Relaxed structures from a DFT study of a vacancy of O next to interstitial H in La2O3 (P-3m1); at a 6-fold site of O

They can include metastable forms, forms that only their symmetry keeps from distorting, and reference structures, such as a clean host or a free molecule. Many lattices were held, and may come from another functional. Learned potentials proposed many of the starting structures, and made any amorphous part.

A supercell with the defect (1 H, 28 La and 41 O atoms, charge +1), relaxed in r2SCAN:
70
Lattice="9.8381 -3.408 0 1.9676 -10.224 -6.127 -1.9676 10.224 -6.127" pbc="T T T"
La 7.877 -4.555 -10.768
La 5.887 -1.158 -10.74
La 1.971 -1.139 -10.75
La -0.073 2.234 -10.72
O 1.968 1.182 -10.16
O 9.846 -5.676 -10.092
O 3.927 -2.301 -10.063
O 7.852 -2.284 -10.078
O 5.926 1.12 -10.077
O 9.816 -7.936 -8.303
O 7.89 -4.531 -8.303
O 1.977 -1.107 -8.317
O 5.895 -1.14 -8.287
O -0.012 2.272 -8.31
O 3.953 2.265 -8.314
O 7.893 2.253 -8.311
O 5.853 -7.935 -8.222
O 3.936 -4.591 -8.219
La 1.891 -5.641 -7.661
La 5.976 -5.642 -7.66
La 1.973 1.15 -7.654
La 3.93 4.539 -7.65
La 7.854 -9.087 -7.626
La 9.854 -5.658 -7.64
La 3.933 -2.27 -7.63
La 7.865 -2.261 -7.613
La 5.914 1.125 -7.622
La 0.015 4.547 -7.65
O 5.918 -10.265 -6.118
O 9.821 -10.222 -6.131
H 3.936 -6.816 -6.126
O 7.888 -6.818 -6.122
O 1.953 -3.367 -6.135
O 5.929 -3.385 -6.118
O 0.012 0.012 -6.125
O 3.923 0.024 -6.128
O 7.869 0.003 -6.118
O 1.968 3.408 -6.126
O 5.905 3.405 -6.134
O 0.013 6.792 -6.125
O 3.924 6.805 -6.128
O 7.846 6.793 -6.135
La 5.98 -7.991 -4.592
La 9.855 -7.953 -4.627
La 3.947 -4.457 -4.598
La 7.87 -4.543 -4.617
La 1.955 -1.132 -4.635
La 5.919 -1.115 -4.606
La 0.006 2.277 -4.602
La 3.921 2.269 -4.603
La 7.86 2.283 -4.631
La 1.963 5.666 -4.598
O 2.018 -5.697 -4.031
O 5.867 -5.702 -4.022
O 9.832 -5.683 -3.958
O 3.941 -2.245 -3.956
O 7.892 -2.261 -3.941
O 1.961 1.125 -3.935
O 5.881 1.155 -3.941
O 3.948 4.544 -3.943
O -0.018 4.551 -3.938
O 7.849 -4.555 -2.185
O 3.943 -4.533 -2.191
O 1.962 -1.163 -2.17
O 5.91 -1.133 -2.168
O 0.037 2.294 -2.103
La 9.823 -5.701 -1.52
La 3.949 -2.276 -1.491
La 7.872 -2.273 -1.508
La 1.956 1.049 -1.528

A supercell with the defect (1 H, 28 La and 41 O atoms, charge +1), relaxed in HSE06:
70
Lattice="9.8381 -3.408 0 1.9676 -10.224 -6.127 -1.9676 10.224 -6.127" pbc="T T T"
La 7.879 -4.554 -10.76
La 5.884 -1.16 -10.732
La 1.971 -1.136 -10.741
La -0.075 2.235 -10.704
O 1.967 1.184 -10.153
O 9.847 -5.673 -10.089
O 3.924 -2.303 -10.061
O 7.851 -2.283 -10.075
O 5.924 1.118 -10.074
O 9.815 -7.934 -8.306
O 7.888 -4.533 -8.306
O 1.977 -1.106 -8.319
O 5.892 -1.143 -8.291
O -0.015 2.272 -8.305
O 3.954 2.266 -8.311
O 7.893 2.251 -8.315
O 5.85 -7.937 -8.227
O 3.933 -4.592 -8.226
La 1.888 -5.642 -7.675
La 5.975 -5.643 -7.675
La 1.972 1.15 -7.66
La 0.015 4.55 -7.657
La 3.93 4.54 -7.658
La 7.853 -9.084 -7.635
La 9.854 -5.656 -7.649
La 3.93 -2.272 -7.639
La 7.859 -2.262 -7.62
La 5.915 1.121 -7.63
O 5.914 -10.27 -6.116
O 9.828 -10.217 -6.132
H 3.934 -6.816 -6.126
O 7.879 -6.822 -6.122
O 1.954 -3.362 -6.136
O 5.928 -3.39 -6.118
O 0.009 0.006 -6.123
O 3.922 0.027 -6.127
O 7.853 0.001 -6.118
O 1.966 3.407 -6.127
O 5.917 3.408 -6.135
O 0.011 6.789 -6.126
O 3.925 6.811 -6.13
O 7.845 6.798 -6.135
La 5.98 -7.991 -4.578
La 9.854 -7.956 -4.618
La 3.949 -4.456 -4.583
La 7.868 -4.544 -4.608
La 1.952 -1.136 -4.627
La 5.918 -1.113 -4.595
La 0.003 2.276 -4.595
La 3.918 2.266 -4.596
La 7.856 2.286 -4.623
La 1.96 5.666 -4.593
O 2.019 -5.696 -4.026
O 5.866 -5.703 -4.014
O 9.829 -5.687 -3.957
O 3.941 -2.246 -3.952
O 7.89 -2.261 -3.938
O 1.958 1.123 -3.938
O 5.878 1.158 -3.937
O -0.021 4.55 -3.942
O 3.948 4.543 -3.948
O 7.848 -4.554 -2.187
O 3.943 -4.532 -2.188
O 1.96 -1.163 -2.174
O 5.91 -1.129 -2.169
O 0.035 2.294 -2.111
La 9.821 -5.703 -1.531
La 3.949 -2.272 -1.498
La 7.871 -2.271 -1.517
La 1.952 1.048 -1.543

A supercell with the defect (1 H, 28 La and 41 O atoms, charge +1), relaxed in PBEsol:
70
Lattice="9.8381 -3.408 0 1.9676 -10.224 -6.127 -1.9676 10.224 -6.127" pbc="T T T"
La 7.88 -4.553 -10.762
La 5.884 -1.161 -10.733
La 1.971 -1.135 -10.742
La -0.075 2.234 -10.703
O 9.848 -5.671 -10.087
O 3.924 -2.302 -10.059
O 7.85 -2.283 -10.069
O 5.926 1.116 -10.07
O 1.968 1.183 -10.145
O 9.813 -7.932 -8.311
O 7.889 -4.533 -8.311
O 1.977 -1.107 -8.321
O 5.89 -1.144 -8.293
O -0.016 2.271 -8.307
O 3.956 2.266 -8.313
O 7.892 2.251 -8.316
O 5.85 -7.937 -8.237
O 3.932 -4.591 -8.235
La 1.885 -5.642 -7.676
La 5.975 -5.643 -7.677
La 1.974 1.15 -7.658
La 0.016 4.55 -7.655
La 3.931 4.541 -7.655
La 7.851 -9.083 -7.633
La 9.854 -5.656 -7.648
La 3.929 -2.274 -7.638
La 7.858 -2.263 -7.618
La 5.916 1.12 -7.628
O 5.917 -10.271 -6.117
O 9.83 -10.216 -6.133
H 3.934 -6.816 -6.126
O 7.876 -6.824 -6.121
O 1.951 -3.361 -6.136
O 5.928 -3.393 -6.12
O 0.01 0.002 -6.123
O 3.92 0.027 -6.127
O 7.852 -0.001 -6.119
O 1.966 3.408 -6.127
O 5.918 3.409 -6.134
O 0.013 6.789 -6.126
O 3.923 6.814 -6.129
O 7.843 6.802 -6.133
La 5.982 -7.99 -4.577
La 9.855 -7.957 -4.62
La 3.949 -4.456 -4.582
La 7.867 -4.545 -4.61
La 1.951 -1.137 -4.63
La 5.917 -1.112 -4.597
La 0.001 2.275 -4.597
La 3.917 2.266 -4.598
La 7.854 2.288 -4.626
La 1.959 5.666 -4.595
O 2.018 -5.695 -4.016
O 5.867 -5.702 -4.004
O 9.828 -5.688 -3.953
O 7.888 -2.263 -3.938
O 3.941 -2.245 -3.949
O 1.957 1.122 -3.936
O 5.879 1.157 -3.936
O -0.024 4.55 -3.94
O 3.948 4.545 -3.946
O 7.85 -4.553 -2.188
O 3.944 -4.53 -2.19
O 1.959 -1.164 -2.176
O 5.91 -1.128 -2.172
O 0.033 2.293 -2.122
La 9.82 -5.704 -1.529
La 3.949 -2.271 -1.496
La 7.871 -2.271 -1.515
La 1.951 1.048 -1.544

A supercell with the defect (1 H, 28 La and 41 O atoms, charge +1), relaxed in RPBE:
70
Lattice="9.8381 -3.408 0 1.9676 -10.224 -6.127 -1.9676 10.224 -6.127" pbc="T T T"
La 7.877 -4.558 -10.766
La 1.972 -1.141 -10.753
La 5.886 -1.157 -10.741
La -0.071 2.238 -10.729
O 1.966 1.184 -10.176
O 9.847 -5.678 -10.095
O 3.927 -2.306 -10.061
O 7.853 -2.285 -10.083
O 5.923 1.121 -10.081
O 9.82 -7.937 -8.298
O 7.89 -4.531 -8.297
O 1.978 -1.103 -8.318
O 5.896 -1.138 -8.285
O -0.01 2.276 -8.314
O 3.95 2.268 -8.319
O 7.893 2.253 -8.312
O 5.853 -7.936 -8.206
O 3.939 -4.592 -8.203
La 1.897 -5.643 -7.651
La 5.976 -5.646 -7.651
La 1.972 1.152 -7.656
La 0.015 4.549 -7.652
La 3.928 4.538 -7.652
La 7.859 -9.091 -7.623
La 9.857 -5.659 -7.639
La 3.933 -2.267 -7.627
La 7.866 -2.258 -7.613
La 5.911 1.129 -7.623
O 5.92 -10.274 -6.115
O 9.817 -10.222 -6.132
H 3.936 -6.816 -6.126
O 7.893 -6.818 -6.121
O 1.952 -3.358 -6.138
O 5.936 -3.377 -6.115
O 0.017 0.018 -6.124
O 3.922 0.032 -6.129
O 7.873 0.006 -6.116
O 1.968 3.408 -6.126
O 5.902 3.403 -6.137
O 0.016 6.784 -6.124
O 3.92 6.798 -6.128
O 7.841 6.786 -6.138
La 5.975 -7.989 -4.602
La 9.852 -7.95 -4.63
La 3.948 -4.46 -4.608
La 7.87 -4.54 -4.621
La 1.955 -1.13 -4.635
La 5.922 -1.116 -4.607
La 0.009 2.278 -4.601
La 3.922 2.267 -4.601
La 7.864 2.279 -4.63
La 1.965 5.664 -4.596
O 2.019 -5.696 -4.048
O 5.865 -5.703 -4.037
O 9.832 -5.681 -3.96
O 3.942 -2.244 -3.963
O 7.897 -2.259 -3.939
O 1.963 1.127 -3.93
O 5.882 1.155 -3.94
O -0.013 4.549 -3.934
O 3.948 4.54 -3.938
O 7.846 -4.556 -2.186
O 3.942 -4.535 -2.196
O 1.963 -1.164 -2.164
O 5.911 -1.136 -2.166
O 0.041 2.295 -2.088
La 9.821 -5.699 -1.519
La 3.949 -2.278 -1.492
La 7.873 -2.275 -1.505
La 1.957 1.051 -1.518
